Simulation summary

| Crystal | Symmetry | Method | Result |
|---|---|---|---|
| Cu₂CdSnSe₂S₂ | No. 42 | r²SCAN | copper 3d occupation number per atom 9.8; centroid of the occupied Cu 3d PDOS (E_VBM = 0) -1.82 eV; cadmium 4d occupation number per atom 10; centroid of the occupied Cd 4d PDOS (E_VBM = 0) -8.97 eV; tin 5s occupation number per atom 1.3; centroid of the occupied Sn 5s PDOS (E_VBM = 0) -8.81 eV |
| La4IrAu | P21/m | r²SCAN | gold 5d occupation number per atom 9.5; barycentre of the filled part of the Au 5d band referenced to the Fermi energy -5.02 eV |
| Hf₃MnAl₃Ge₂ | No. 189 | r²SCAN | hafnium 5d occupation number per atom 3.1; barycentre of the filled part of the Hf 5d band referenced to the Fermi energy -2.88 eV; manganese 3d occupation number per atom 6.1; barycentre of the filled part of the Mn 3d band referenced to the Fermi energy -1.63 eV; aluminum 3p occupation number per atom 2.2; barycentre of the filled part of the Al 3p band referenced to the Fermi energy -4.24 eV |
| PTeS₃ | No. 14 | r²SCAN+rVV10 | phosphorus 3p occupation number per atom 2.9; tellurium 5s occupation number per atom 1.9; centroid of the occupied Te 5s PDOS (E_VBM = 0) -10.82 eV; tellurium 5p occupation number per atom 3.6; centroid of the occupied Te 5p PDOS (E_VBM = 0) -2.91 eV; sulfur 3p occupation number per atom 4.4 |
| HfNiGe₂ | No. 129 | r²SCAN | germanium 4p occupation number per atom 2.9; barycentre of the filled part of the Ge 4p band referenced to the Fermi energy -3.59 eV |
| C₁₂H₁₀Br₂CdN₄S₂ | No. 15 | r²SCAN+rVV10 | hydrogen 1s occupation number per atom 0.6; centroid of the occupied H 1s PDOS (E_VBM = 0) -6.99 eV; sulfur 3p occupation number per atom 4.4; centroid of the occupied S 3p PDOS (E_VBM = 0) -2.15 eV; bromine 4p occupation number per atom 5.7; centroid of the occupied Br 4p PDOS (E_VBM = 0) -1.63 eV |
| Sr₂CaLa | No. 99 | r²SCAN | lanthanum 5d occupation number per atom 2.5; barycentre of the filled part of the La 5d band referenced to the Fermi energy -0.73 eV; lanthanum 4f occupation number per atom 0.1; barycentre of the filled part of the La 4f band referenced to the Fermi energy -0.43 eV |
| MnGeON | No. 129 | r²SCAN+rVV10 | manganese 3d occupation number per atom 5.2; barycentre of the filled part of the Mn 3d band referenced to the Fermi energy -3.01 eV; germanium 4s occupation number per atom 1.6; barycentre of the filled part of the Ge 4s band referenced to the Fermi energy -6.02 eV; germanium 4p occupation number per atom 1.3; barycentre of the filled part of the Ge 4p band referenced to the Fermi energy -4.14 eV |
| WMo₂Ru₅ | No. 42 | r²SCAN | tungsten 5d occupation number per atom 4.8; barycentre of the filled part of the W 5d band referenced to the Fermi energy -3.01 eV; molybdenum 4d occupation number per atom 5.1; barycentre of the filled part of the Mo 4d band referenced to the Fermi energy -2.78 eV; ruthenium 4d occupation number per atom 7.2; barycentre of the filled part of the Ru 4d band referenced to the Fermi energy -2.86 eV |
| Sc₄Ir₂Pt | No. 166 | r²SCAN | scandium 3d occupation number per atom 1.8; barycentre of the filled part of the Sc 3d band referenced to the Fermi energy -2.36 eV; iridium 5d occupation number per atom 8.2; barycentre of the filled part of the Ir 5d band referenced to the Fermi energy -2.76 eV; platinum 5d occupation number per atom 9.0; barycentre of the filled part of the Pt 5d band referenced to the Fermi energy -3.87 eV |
| C₁₄H₁₀Cu₂N₆O | No. 7 | r²SCAN+rVV10 | copper 3d occupation number per atom 9.6; centroid of the occupied Cu 3d PDOS (E_VBM = 0) -1.28 eV; carbon 2p occupation number per atom 2.5; centroid of the occupied C 2p PDOS (E_VBM = 0) -5.95 eV; oxygen 2p occupation number per atom 4.6; centroid of the occupied O 2p PDOS (E_VBM = 0) -5.32 eV |
| L12 LaPb₃ | - | r²SCAN | lead 6p occupation number per atom 2.3; barycentre of the filled part of the Pb 6p band referenced to the Fermi energy -2.35 eV |